Zr5NbC6 in C2/m, dilute N solute
functional: r²SCAN
ΔH_sol(N on C site): -2.74 eV
E_sol(N_C) at the solubility limit: 0.15 eV
volume change per N atom substituting for C: -1.5 Å^3